formula, space group, system, method, remark, result, measured
orthorhombic PbSi3CGe3, Amm2, -, PET-OMAD-S (machine-learned potential), -, E_form 0.4 eV/atom, -
hexagonal Ti2PtPdGa2, P-6m2, pressure: 12 GPa, GGA-PBEsol, -, average volume per atom 14 Å³ per atom, -
tetragonal ordered Mg0.4Cd0.2Zn0.4S, I-4m2, +1.5% biaxial strain parallel to (001), GGA-PBEsol, -, average volume per atom 22 Å³ per atom, -
Ga2Al4N3As3, Cm, +1.6% uniaxial strain along [100], HISS, doubtful: this method may have relaxed the cell to another structure than the given one, average volume per atom 16 Å³ per atom, -
wurtzite magnesium telluride, -, pressure: 4 GPa, HSE, -, calculated minimum vertical band gap 3.751 eV, "MgTe (β, wurtzite, P63mc) at ambient pressure: band gap 3.49 eV (direct)"
In6Te3Se2S, P1, -, SevenNet-l3i5+D3(BJ) (machine-learned potential), -, K_0 23 GPa, -
tetragonal LaNi2P2, I4/mmm, +1% biaxial strain parallel to (001), GGA-PBEsol, -, average DOS within approximately ±0.2 eV of the Fermi level 0.378 states/eV per atom; isotropically averaged Drude plasma energy 4.109 eV; in-plane Drude plasma frequency 3.903 eV; Drude plasma energy ħω_p along the c axis 4.494 eV; (ρλ)_avg over directions 14.82 10⁻¹⁶ Ω m²; product of resistivity and electron mean free path in the ab plane 16.48 10⁻¹⁶ Ω m², -
trigonal In5AlSb3As3, P3m1, -, SCAN, doubtful: it includes the strain energy of another functional's geometry, E_form -0.2 eV/atom, -